{"compound": "Ba2IrPt3Sb4", "space_group": "P-4m2", "method": "r2SCAN meta-GGA", "field gradient Vzz (Ir) [×10²¹ V/m²]": 3.04, "field gradient's asymmetry (Ir)": 0.00}
{"compound": "Ta₂Ru₃In", "space_group": "P4/mmm, No. 123", "method": "r2SCAN meta-GGA", "universal anisotropy index": 0.11}
{"compound": "HfCrSi", "space_group": "P6̄2m, No. 189", "method": "r2SCAN meta-GGA", "energy above hull [meV/atom]": 22}
{"compound": "BaAgAuGa₂", "space_group": "Imm2, No. 44", "method": "r2SCAN meta-GGA", "field gradient Vzz (Au) [×10²¹ V/m²]": 21.2, "field gradient's asymmetry (Au)": 0.27, "quadrupole coupling size (Au) [MHz]": 280, "highest NQR line (Au) [MHz]": 142}
{"compound": "CuAlOTe", "space_group": "P4/nmm, No. 129", "method": "r2SCAN meta-GGA", "net magnetic moment [μB/atom]": 0.00}
{"compound": "NaIr₂Ga₂", "space_group": "P4/mbm, No. 127", "system": "iridium-193 Mössbauer spectra", "method": "r2SCAN meta-GGA", "quadrupole splitting (Ir) [mm/s]": -5.90, "field gradient Vzz (Ir) [×10²¹ V/m²]": -37.0, "field gradient's asymmetry (Ir)": 0.46}
{"compound": "BiScO₄", "space_group": "Cmmm, No. 65", "system": "zirconium incorporated on the scandium sublattice, chemical potentials set by the host's decomposition products", "method": "r2SCAN with HSE06 band edges", "remark": "further charges may be stable", "formation energy with Fermi level at valence band top (charge 0) [eV]": 0.26}
{"compound": "ScPt₄ZnGa₂", "space_group": "P4/mmm, No. 123", "method": "r2SCAN meta-GGA", "field gradient Vzz (Pt) [×10²¹ V/m²]": -14.2, "field gradient's asymmetry (Pt)": 0.60}
{"compound": "LaTa₃O₉", "space_group": "Pnma, No. 62", "system": "T/K = 300", "method": "r2SCAN meta-GGA", "frequency below which heat is carried (50%) [cm-1]": 82, "frequency below which heat is carried (90%) [cm-1]": 343}
{"compound": "Ca₄SiN₄", "space_group": "P2₁/c, No. 14", "system": "native calcium interstitial, in the growth environment that most promotes this defect", "method": "r2SCAN with HSE06 band edges", "remark": "further charges may be stable", "formation energy with Fermi level at valence band top (charge +2) [eV]": -0.44}
{"compound": "Ba3Ti2VO8", "space_group": "P-3m1", "method": "r2SCAN with spin–orbit coupling", "magnetic anisotropy constant [MJ/m³]": 0.0037, "magnetic anisotropy energy [meV per magnetic atom]": 0.0050}
{"compound": "SnGeTe₂", "space_group": "Pnma, No. 62", "method": "HSE06 with spin–orbit coupling", "undoped Seebeck coefficient (a, 300 K) [μV/K]": 515, "undoped Seebeck coefficient (a, 600 K) [μV/K]": 219, "undoped Seebeck coefficient (a, 900 K) [μV/K]": 97}
{"compound": "Cu2O", "space_group": "Pn-3m", "system": "Mn on Cu's site, in the growth that favours it most", "method": "r2SCAN with HSE06 band edges", "remark": "further charges may be stable", "formation energy with Fermi level in mid gap [eV]": 2.27}
{"compound": "LaAuSb2", "space_group": "P4/nmm", "method": "revPBE", "longitudinal speed of sound [km/s]": 3.33, "transverse speed of sound [km/s]": 1.76, "Debye temperature [K]": 194}
{"compound": "Na₂MnCl₄", "space_group": "Pbam, No. 55", "method": "r2SCAN with spin–orbit coupling", "orbital moments (spins along c, Mn) [μB]": 0.004, "orbital moments (spins along a, Mn) [μB]": 0.005}
{"compound": "Fm-3m Rb2O(100) on F-43m SiC(100)", "method": "r2SCAN+rVV10", "shortest distance across [Å]": 2.95}
{"compound": "Y₂IrSn₆", "space_group": "Cmmm, No. 65", "system": "iridium-193 Mössbauer spectra", "method": "r2SCAN meta-GGA", "quadrupole splitting (Ir) [mm/s]": -0.62, "field gradient Vzz (Ir) [×10²¹ V/m²]": -3.97, "field gradient's asymmetry (Ir)": 0.28}
{"compound": "YMnNiSi₂", "space_group": "I4̄m2, No. 119", "method": "r2SCAN meta-GGA", "Curie temperature [K]": 330}
{"compound": "Ba₂LaTaO₆", "space_group": "P2₁/c, No. 14", "system": "tungsten incorporated on the tantalum sublattice", "method": "r2SCAN with HSE06 band edges", "remark": "further charges may be stable", "zero phonon line (hole capture at charge 0) [eV]": 4.01, "relaxation energy (hole capture at charge 0) [eV]": 0.95, "mean phonon energy (hole capture at charge 0) [meV]": 82, "emission peak if radiative (hole capture at charge 0) [eV]": 3.06, "emission width at 300 K (hole capture at charge 0) [eV]": 0.68}
{"compound": "chalcopyrite BeGeP₂", "system": "native phosphorus interstitial", "method": "HSE06 hybrid DFT", "transition level above valence band (+1/0) [eV]": 0.91, "transition level below conduction band (+1/0) [eV]": 0.71, "transition level above valence band (0/-1) [eV]": 1.00, "transition level below conduction band (0/-1) [eV]": 0.62}
{"compound": "cubic perovskite barium zirconate", "system": "vanadium incorporated on the zirconium sublattice", "method": "r2SCAN with HSE06 band edges", "zero phonon line (hole capture at charge 0) [eV]": 2.56, "relaxation energy (hole capture at charge 0) [eV]": 0.95, "mean phonon energy (hole capture at charge 0) [meV]": 70, "emission peak if radiative (hole capture at charge 0) [eV]": 1.61, "emission width at 300 K (hole capture at charge 0) [eV]": 0.65}
{"compound": "HfIrPd₂", "space_group": "P4/mmm, No. 123", "method": "r2SCAN meta-GGA", "field gradient Vzz (Hf) [×10²¹ V/m²]": 6.96, "quadrupole coupling size (Hf) [MHz]": 567, "highest NQR line (Hf) [MHz]": 122, "field gradient Vzz (Ir) [×10²¹ V/m²]": -10.3, "field gradient's asymmetry (Ir)": 0.00}
{"compound": "YCuSeS", "space_group": "P3m1, No. 156", "system": "p-type carriers", "method": "HSE06 with spin–orbit coupling", "Seebeck coefficient at 900 K (doping 1e+18 per cm³) [μV/K]": 675, "Seebeck coefficient at 900 K (doping 1e+19 per cm³) [μV/K]": 477, "Seebeck coefficient at 900 K (doping 1e+20 per cm³) [μV/K]": 285, "Seebeck coefficient at 900 K (doping 1e+21 per cm³) [μV/K]": 130}
{"compound": "SrScMgPt2", "space_group": "I-4m2", "method": "r2SCAN meta-GGA", "field gradient Vzz (Pt) [×10²¹ V/m²]": -24.3, "field gradient's asymmetry (Pt)": 0.61}